Computed values

HSE12 gives La4SbAs2Te (space group P2/m) (remark: without LO-TO splitting) a highest zone-center phonon of 168 cm-1.